First-principles data

Formula; Space group; Case; Method; Remark; Result
CsKAgSb; P21/m; -3.6% biaxial strain in the (001) plane; r2SCAN+D3(BJ)+SOC; -; "elastic strain energy 5.814 meV/atom; mean in-plane stress (negative in compression) -0.673 GPa"
Hf2NbV5S12; P1, #1; +3.6% biaxial strain parallel to (001), zero out-of-plane strain; DFT-r2SCAN; -; "elastic strain energy 20.32 meV/atom; mean in-plane stress (negative in compression) 4.027 GPa"
NbIrCo2; P4/mmm, #123; +1.6% biaxial strain parallel to (110), zero out-of-plane strain; PET-OMat-S (machine-learned potential); -; "elastic strain energy 11.60 meV/atom; mean in-plane stress (negative in compression) 8.511 GPa"
AlGe2Sb; I-42d; +0.8% biaxial strain in the (001) plane; CHGNet 0.3.0 (machine-learned potential); doubtful: it relaxed to a cell whose proportions differ from the given one's by over 8%; "elastic strain energy 0.166 meV/atom; mean in-plane stress (negative in compression) 0.138 GPa"
CaZrN2; R-3m; -0.5% biaxial strain in the (0001) plane; PET-OMat-S (machine-learned potential); -; "elastic strain energy 0.849 meV/atom; mean in-plane stress (negative in compression) -2.042 GPa"
SrGeP2O8; C2/m, #12; uniaxial [010] strain of +1%; DFT-r2SCAN; -; "elastic strain energy 0.890 meV/atom; longitudinal stress in uniaxial tension (+) or compression (−) 2.339 GPa"
B3N2P; I-4m2, #119; biaxially strained by +1.5% in the (110) plane; PET-MAD-S 1.6 (machine-learned potential); -; "elastic strain energy 6.646 meV/atom; mean in-plane stress (negative in compression) 9.120 GPa"
LiIn2SbTe2; I-4m2, #119; biaxially strained by -0.75% in the (110) plane; DFT-PBEsol; -; "elastic strain energy 0.433 meV/atom; mean in-plane stress (negative in compression) -0.283 GPa"
3R-MoSSe; R3m; +1.5% biaxial strain in the (0001) plane; PET-OMat-S+D3(BJ) (machine-learned potential); -; "elastic strain energy 5.700 meV/atom; mean in-plane stress (negative in compression) 3.328 GPa"
wurtzite BeO; P63mc; +5.4% shear strain between [11-20] and [0001]; Tersoff (force field); -; "elastic strain energy 10.97 meV/atom; tangential stress 8.693 GPa"
rock salt MgSe; Fm-3m, #225; uniaxial strain ∥ [001]: +3.6%, transverse dimensions constant; DFT-PBEsol; -; "elastic strain energy 8.918 meV/atom; longitudinal stress in uniaxial tension (+) or compression (−) 3.727 GPa"
orthorhombic MgSiN2; Pna2_1, #33; +2.25% biaxial strain parallel to (100), zero out-of-plane strain; DFT-PBEsol; -; "elastic strain energy 13.71 meV/atom; mean in-plane stress (negative in compression) 8.757 GPa"
cubic double perovskite Ba2ZnWO6; -; biaxially strained by +2.4% in the (110) plane; DFT-r2SCAN; -; "elastic strain energy 12.19 meV/atom; mean in-plane stress (negative in compression) 5.838 GPa"
CsCaP; P4/nmm, #129; biaxially strained by +0.5% in the (001) plane; DFT-PBEsol; -; "elastic strain energy 0.231 meV/atom; mean in-plane stress (negative in compression) 0.222 GPa"
CsBe4P3; P4/mmm; +2% uniaxial strain along [100], other dimensions held; DFT-PBEsol; -; "elastic strain energy 2.993 meV/atom; longitudinal stress in uniaxial tension (+) or compression (−) 2.887 GPa"
CoPdCu2N; P4/mmm, #123; biaxially strained by -4.5% in the (001) plane; DFT-PBEsol; doubtful; elastic strain energy 52.77 meV/atom
cubic Laves phase TaCr2; -; biaxially strained by +1.5% in the (111) plane; PET-OMat-S (machine-learned potential); -; "elastic strain energy 6.359 meV/atom; mean in-plane stress (negative in compression) 4.848 GPa"
gamma′-TaCo3; -; biaxially strained by -0.75% in the (001) plane; PET-MAD-S 1.6 (machine-learned potential); -; "elastic strain energy 1.800 meV/atom; mean in-plane stress (negative in compression) -3.259 GPa"
B3As2Sb; I-4m2; +2.25% shear strain between [001] and [110]; PET-OMAD-S (machine-learned potential); -; "elastic strain energy 2.556 meV/atom; tangential stress 2.425 GPa"
Ba3P2O2Se6; P-3m1, #164; biaxially strained by +1.5% in the (0001) plane; DFT-r2SCAN; -; "elastic strain energy 1.817 meV/atom; mean in-plane stress (negative in compression) 0.667 GPa"
MgZnPbSnS4; P2/m; +2.4% uniaxial strain along [010]; CHGNet 0.3.0 (machine-learned potential); -; "elastic strain energy 1.154 meV/atom; longitudinal stress in uniaxial tension (+) or compression (−) 0.722 GPa"
Rb2TlI3; Immm; +1.5% biaxial strain in the (001) plane, other dimensions held; DFT-r2SCAN; -; "elastic strain energy 1.849 meV/atom; mean in-plane stress (negative in compression) 0.395 GPa"
alpha-V2O5; Pmmn, #59; +3% biaxial strain parallel to (100), zero out-of-plane strain; DFT-r2SCAN; -; "elastic strain energy 10.40 meV/atom; mean in-plane stress (negative in compression) 4.013 GPa"
V3Zn6Al2Ga; C2/m, #12; biaxially strained by -1.5% in the (001) plane; PET-OMat-S (machine-learned potential); -; "elastic strain energy 5.405 meV/atom; mean in-plane stress (negative in compression) -4.179 GPa"
ordered Mg0.25Cd0.25Zn0.5Te0.25Se0.75; Cm, #8; shear strain of +1.5% between the [010] and [001] directions; DFT-PBEsol; -; "elastic strain energy 0.383 meV/atom; tangential stress 0.314 GPa"
CaSn2S3; I4/mmm, #139; uniaxial [100] strain of +1.5%; DFT-r2SCAN; -; "elastic strain energy 1.177 meV/atom; longitudinal stress in uniaxial tension (+) or compression (−) 1.150 GPa"
SnSi5; Imm2, #44; uniaxial strain ∥ [001]: -4.5%, transverse dimensions constant; PET-OMAD-S (machine-learned potential); -; "elastic strain energy 16.30 meV/atom; longitudinal stress in uniaxial tension (+) or compression (−) -5.305 GPa"
LaZrCo2Si2; P-3m1; -2% biaxial strain in the (0001) plane; SevenNet-l3i5 (machine-learned potential); -; "elastic strain energy 10.67 meV/atom; mean in-plane stress (negative in compression) -4.900 GPa"
ordered Hg0.5Zn0.5S0.5Se0.5; P3m1, #156; +3% biaxial strain parallel to (0001), zero out-of-plane strain; DFT-r2SCAN; -; "elastic strain energy 15.81 meV/atom; mean in-plane stress (negative in compression) 3.278 GPa"
MgIn2Se4; I-42m, #121; +1.6% biaxial strain parallel to (110), zero out-of-plane strain; PET-MAD-S 1.6 (machine-learned potential); -; "elastic strain energy 3.409 meV/atom; mean in-plane stress (negative in compression) 1.149 GPa"
MgTe; Fm-3m, #225; +4.5% biaxial strain parallel to (111), zero out-of-plane strain; vdW-DF3-opt1; -; "elastic strain energy 35.47 meV/atom; mean in-plane stress (negative in compression) 4.408 GPa"
VRh; Cmmm, #65; biaxially strained by +4.5% in the (100) plane; SevenNet-0 (machine-learned potential); -; "elastic strain energy 31.45 meV/atom; mean in-plane stress (negative in compression) 8.354 GPa"